DFT results

- ε-TaN [P-62m, no. 189], (0001) plane strained biaxially by -3%: PBEsol strain normal to the (0001) plane 1.671 %
- HfSnSe4 [P-3m1, no. 164], (0001) plane strained biaxially by -1.6%: PBE+D3(BJ) strain normal to the (0001) plane 0.896 %
- Lu [P63/mmc, no. 194], (0001) plane strained biaxially by +3%: r2SCAN strain normal to the (0001) plane -1.197 %
- InGaPAs [R3m], -2% biaxial strain in the (0001) plane: PBE strain normal to the (0001) plane 1.000 %